AuAgCs2Te2 (P-6m2, no. 187) / LDA+SOC / volume per atom: 34.0 Å3/atom
Mg2TaPt4Si3 (P-4m2) / GGA-PBEsol / Voigt–Reuss–Hill shear modulus: 34.42 GPa / modulus of elasticity (Hill average): 96.50 GPa / C11: 189.4 GPa / C12: 142.7 GPa / C13: 137.4 GPa / C33: 286.1 GPa
In3PdIrHf3 (P-6, no. 174), +2% equibiaxial strain in (11-20) / PET-OMat-S (machine-learned potential) / strain energy: 8.045 meV per atom / half-trace of the in-plane stress tensor (compression negative): 3.044 GPa
GaCd2LiS4 (I-4, no. 82) / mBEEF / computed band-gap energy: 2.71 eV
SmGd2AlN (P4/mmm) / PET-OMat-S (machine-learned potential) / enthalpy of formation: -0.87 eV per atom
SnH4 (C2/c, no. 15) / evGW0@PBEsol / computed band-gap energy: 7.52 eV
SnCa2O4 (Pbam, no. 55), +1.5% equibiaxial strain in (001) / r²SCAN / strain energy: 4.488 meV per atom / half-trace of the in-plane stress tensor (compression negative): 3.866 GPa
Au6LaSi2 (P4/mmm, no. 123), +1.6% equibiaxial strain in (001) / vdW-DF3-opt1 / electronic DOS in a window of about ±0.2 eV centered on the Fermi energy: 0.384 states/eV per atom
BiScNa2Se2S2 (P2/m, no. 10) / GGA-PBEsol / enthalpy of formation: -1.20 eV per atom
Ba2Ca2Cd2AsPBi2 (Cm, no. 8) / SOGGA / volume per atom: 29.7 Å3/atom
Al3Co4Ti (I4/mmm, no. 139), at p = 6 GPa / MGGAC / computed band-gap energy: 0.00 eV
PtNiW2 (I4/mmm, no. 139) / MACE-MPA-0 (machine-learned potential) / bulk modulus K: 312 GPa
RuLi5O4 (C2/m, no. 12) / PBEsol+SOC / largest on-site spin moment: 2.134 Bohr magnetons / maximum magnitude of the site-projected orbital moment: 0.096 Bohr magnetons
Pt5Co (C2/m, no. 12), at p = 16 GPa / LDA+SOC / total magnetic moment per atom: 0.46 Bohr magnetons per atom
scheelite-type ReRbO4, +1% equibiaxial strain in (100) / PBEsol0 / computed min. direct gap: 6.443 eV
Y2TaCo2 (Immm), -3% biaxial strain in the (001) plane / GGA-PBEsol / volume per atom: 18.0 Å3/atom
PdFe2Te4 (C2/m), spins parallel / r²SCAN (remark: doubtful) / volume per atom: 22.8 Å3/atom
W3VSe6Te2 (P-6m2, no. 187) / rev-vdW-DF2 (remark: doubtful: the average over energy may be far from the value at the Fermi level itself, and can even change the other way) / electronic DOS in a window of about ±0.4 eV centered on the Fermi energy: 0.218 states/eV per atom
Ir3Ge (Fm-3m, no. 225) / GGA-PBEsol / density: 18.53 g/cm3 / mean nearest-neighbour (NN) spacing: 2.663 Å / unit cell dimension a: 6.151 Å / ⟨d⟩ from the Ir site to its 8 NNs: 2.663 Å
C2Cl4N3P (Cmcm, no. 63), +0.5% equibiaxial strain in (001) / SCAN+rVV10 / computed min. direct gap: 4.157 eV
InFe3 (P6_3/mmc, no. 194) / r²SCAN / electronic DOS in a window of about ±0.2 eV centered on the Fermi energy: 0.503 states/eV per atom / spin polarisation in the vicinity of the Fermi level: -38.10 % / largest on-site spin moment: 2.725 Bohr magnetons
GaFeMnW (F-43m, no. 216) / MACE-MPA-0 (machine-learned potential) / volume per atom: 13.1 Å3/atom
InB2N3 (P63/m) / rVV10 / C44: -3.09 GPa
NiGeF4 (C2/c), at 3 GPa / BEEF-vdW / total magnetic moment per atom: 0.33 Bohr magnetons per atom